Calculated properties

According to r2SCAN, Ba2Sr6RhIr (space group Fm-3m, no. 225) has a principal EFG component Vzz at the Ba site of 0.00 ×10²¹ V/m², a principal EFG component Vzz at the Sr site of -8.54 ×10²¹ V/m², a strontium electric field gradient (EFG) asymmetry parameter of 0.00, a size of the Sr NMR quadrupolar coupling CQ of 63.0 MHz, a max. NQR freq. (Sr) of 10.5 MHz and a principal EFG component Vzz at the Rh site of 0.00 ×10²¹ V/m².

According to r2SCAN, BaCa3Rh (space group Pmma) has a principal EFG component Vzz at the Ba site of -2.23 ×10²¹ V/m², a barium electric field gradient (EFG) asymmetry parameter of 0.32, a size of the Ba NMR quadrupolar coupling CQ of 12.7 MHz, a max. NQR freq. (Ba) of 6.46 MHz, a principal EFG component Vzz at the Rh site of -7.76 ×10²¹ V/m² and a rhodium electric field gradient (EFG) asymmetry parameter of 0.42.

At the r2SCAN level, Ca3Ir2Sn4 (space group C2/m) shows a principal EFG component Vzz at the Ir site of 17.5 ×10²¹ V/m², an iridium electric field gradient (EFG) asymmetry parameter of 0.26, a size of the Ir NMR quadrupolar coupling CQ of 345 MHz and a max. NQR freq. (Ir) of 174 MHz.

At the r2SCAN+rVV10 level, NpO2F2 (space group R-3m, no. 166) shows a principal EFG component Vzz at the O site of 1.20 ×10²¹ V/m², an oxygen electric field gradient (EFG) asymmetry parameter of 0.00, a size of the O NMR quadrupolar coupling CQ of 0.741 MHz, a max. NQR freq. (O) of 0.222 MHz, a principal EFG component Vzz at the F site of -4.31 ×10²¹ V/m² and a fluorine electric field gradient (EFG) asymmetry parameter of 0.00.